Computed values

triclinic C10H14CuN4O12 in P-1, #2 / r2SCAN+rVV10 shifted to the HSE06 gap / static refractive index n(0) 1.64 / ε∞ 2.70 / index of refraction at 589 nm 1.66 / optical anisotropy Δn in the long-wavelength limit 0.345 / birefringence at 589 nm 0.365 / Abbe number 45
monoclinic Pt5 S6 Tl2 in P21/c, #14 / r2SCAN shifted to the HSE06 gap / static refractive index n(0) 3.37 / ε∞ 11.4 / index of refraction at 589 nm 4.34 / optical anisotropy Δn in the long-wavelength limit 0.268 / birefringence at 589 nm 0.609 / optical absorption edge at 1 μm⁻¹ (direct transitions only) 1.92 eV
rhombohedral Cl6 Fr1 Ru1 in R-3m, #166 / r2SCAN+rVV10 shifted to the HSE06 gap / static refractive index n(0) 2.26 / ε∞ 5.10 / index of refraction at 589 nm 3.28 / optical anisotropy Δn in the long-wavelength limit 0.014 / birefringence at 589 nm 0.613 / optical absorption edge at 1 μm⁻¹ (direct transitions only) 1.80 eV
rhombohedral Np3 Rb4 S8 Y1 in R-3m, #166 / r2SCAN+rVV10 shifted to the HSE06 gap / static refractive index n(0) 2.34 / ε∞ 5.49 / index of refraction at 589 nm 2.59 / optical anisotropy Δn in the long-wavelength limit 0.354 / birefringence at 589 nm 0.521 / optical absorption edge at 1 μm⁻¹ (direct transitions only) 1.54 eV
tetragonal Br6 Fr2 V1 in I4/mmm, #139 / r2SCAN+U+rVV10 shifted to the HSE06 gap / static refractive index n(0) 2.08 / ε∞ 4.34 / index of refraction at 589 nm 2.86 / optical anisotropy Δn in the long-wavelength limit 0.065 / birefringence at 589 nm 0.186 / optical absorption edge at 1 μm⁻¹ (direct transitions only) 1.97 eV
rhombohedral Fr3 H8 Rb5 in R-3m, #166 / r2SCAN+rVV10 shifted to the HSE06 gap / static refractive index n(0) 1.70 / ε∞ 2.88 / index of refraction at 589 nm 1.76 / optical anisotropy Δn in the long-wavelength limit 0.002 / birefringence at 589 nm 0.003 / Abbe number 14
trigonal F9 K3 Sn1 Zn2 in P-3m1, #164 / r2SCAN shifted to the HSE06 gap / static refractive index n(0) 1.59 / ε∞ 2.53 / index of refraction at 589 nm 1.62 / optical anisotropy Δn in the long-wavelength limit 0.001 / birefringence at 589 nm 0.007 / Abbe number 26
trigonal Ca1 Cl6 Er1 K1 in P-31c, #163 / r2SCAN+rVV10 shifted to the HSE06 gap / static refractive index n(0) 1.64 / ε∞ 2.68 / index of refraction at 589 nm 1.66 / optical anisotropy Δn in the long-wavelength limit 0.015 / birefringence at 589 nm 0.016 / Abbe number 45
SrPuBr6 in R-3 / r2SCAN+rVV10 shifted to the HSE06 gap / static refractive index n(0) 1.95 / ε∞ 3.81 / index of refraction at 589 nm 2.19 / optical anisotropy Δn in the long-wavelength limit 0.044 / birefringence at 589 nm 0.222 / optical absorption edge at 1 μm⁻¹ (direct transitions only) 2.11 eV
RbTlCu2Br4 in I222 / r2SCAN shifted to the HSE06 gap + spin-orbit coupling / static refractive index n(0) 1.97 / ε∞ 3.89 / index of refraction at 589 nm 2.05 / optical anisotropy Δn in the long-wavelength limit 0.033 / birefringence at 589 nm 0.028 / Abbe number 17
trigonal F6 Ir1 Rb1 Tl1 in P-31c, #163 / r2SCAN shifted to the HSE06 gap / static refractive index n(0) 1.69 / ε∞ 2.86 / index of refraction at 589 nm 1.85 / optical anisotropy Δn in the long-wavelength limit 0.034 / birefringence at 589 nm 0.204 / optical absorption edge at 1 μm⁻¹ (direct transitions only) 2.14 eV
monoclinic Cl2 Cs2 F4 Hf1 in C2/m, #12 / r2SCAN+rVV10 shifted to the HSE06 gap / static refractive index n(0) 1.60 / ε∞ 2.56 / index of refraction at 589 nm 1.61 / optical anisotropy Δn in the long-wavelength limit 0.070 / birefringence at 589 nm 0.076 / Abbe number 60